According to MACE-MPA-0 (machine-learned potential), YCoSb2 (P4/nmm) has a G_VRH of 41.04 GPa, an E_Hill of 104.6 GPa, a C11 of 137.7 GPa, a C12 of 60.23 GPa, a C13 of 48.03 GPa and a C33 of 114.0 GPa.